DFT results

Formula  Symmetry  Functional  Result
Ca5N2Se2  #12  r2SCAN  rms displacement at 298 K (Ca, a) 0.100 Å; rms displacement at 298 K (Ca, b) 0.099 Å; rms displacement at 298 K (Ca, c) 0.111 Å; rms displacement at 298 K (N, a) 0.105 Å; rms displacement at 298 K (N, b) 0.090 Å; rms displacement at 298 K (N, c) 0.103 Å
CrGeNbO6  #102  r2SCAN+U  rms displacement at 298 K (O, c) 0.062 Å; rms displacement at 298 K (O, perpendicular to c) 0.070 Å
Ca2SrSb2  #164  r2SCAN+rVV10  rms displacement at 298 K (Sr, c) 0.113 Å; rms displacement at 298 K (Sr, perpendicular to c) 0.121 Å; rms displacement at 298 K (Ca, c) 0.126 Å; rms displacement at 298 K (Ca, perpendicular to c) 0.112 Å; rms displacement at 298 K (Sb, c) 0.117 Å; rms displacement at 298 K (Sb, perpendicular to c) 0.105 Å
Al2La6GeS14  #143  r2SCAN  rms displacement at 298 K (S, c) 0.100 Å; rms displacement at 298 K (S, perpendicular to c) 0.094 Å
Cs2SnN6H12  #147  r2SCAN+rVV10  rms displacement at 298 K (Cs, c) 0.191 Å; rms displacement at 298 K (Cs, perpendicular to c) 0.138 Å; rms displacement at 298 K (Sn, c) 0.122 Å; rms displacement at 298 K (Sn, perpendicular to c) 0.126 Å; rms displacement at 298 K (N, c) 0.143 Å; rms displacement at 298 K (N, perpendicular to c) 0.143 Å
Ca2NI  #194  r2SCAN  rms displacement at 298 K (Ca, c) 0.088 Å; rms displacement at 298 K (Ca, perpendicular to c) 0.092 Å; rms displacement at 298 K (N, c) 0.097 Å; rms displacement at 298 K (N, perpendicular to c) 0.091 Å; rms displacement at 298 K (I, c) 0.107 Å; rms displacement at 298 K (I, perpendicular to c) 0.091 Å
SiP2O7 (silicon diphosphate)  #14  r2SCAN  rms displacement at 298 K (O, a) 0.070 Å; rms displacement at 298 K (O, b) 0.069 Å; rms displacement at 298 K (O, c) 0.071 Å
YI3 (yttrium(III) iodide)  #148  r2SCAN+rVV10  rms displacement at 298 K (Y, c) 0.157 Å; rms displacement at 298 K (Y, perpendicular to c) 0.139 Å; rms displacement at 298 K (I, c) 0.163 Å; rms displacement at 298 K (I, perpendicular to c) 0.166 Å
Y3SbO7  #63  r2SCAN  rms displacement at 298 K (Y, a) 0.086 Å; rms displacement at 298 K (Y, b) 0.066 Å; rms displacement at 298 K (Y, c) 0.064 Å; rms displacement at 298 K (Sb, a) 0.053 Å; rms displacement at 298 K (Sb, b) 0.049 Å; rms displacement at 298 K (Sb, c) 0.047 Å
Th2PbRb2Te6  #12  r2SCAN+rVV10  rms displacement at 298 K (Rb, a) 0.169 Å; rms displacement at 298 K (Rb, b) 0.176 Å; rms displacement at 298 K (Rb, c) 0.142 Å; rms displacement at 298 K (Pb, a) 0.140 Å; rms displacement at 298 K (Pb, b) 0.134 Å; rms displacement at 298 K (Pb, c) 0.163 Å
Zr3Ti2Ga3  P63/mcm  r2SCAN  rms displacement at 298 K (Zr, c) 0.074 Å; rms displacement at 298 K (Zr, perpendicular to c) 0.070 Å; rms displacement at 298 K (Ti, c) 0.066 Å; rms displacement at 298 K (Ti, perpendicular to c) 0.078 Å; rms displacement at 298 K (Ga, c) 0.091 Å; rms displacement at 298 K (Ga, perpendicular to c) 0.072 Å
Ba2CaCuMn2F14  C2/c  r2SCAN+U  rms displacement at 298 K (Cu, a) 0.102 Å; rms displacement at 298 K (Cu, b) 0.089 Å; rms displacement at 298 K (Cu, c) 0.083 Å; rms displacement at 298 K (Mn, a) 0.086 Å; rms displacement at 298 K (Mn, b) 0.083 Å; rms displacement at 298 K (Mn, c) 0.086 Å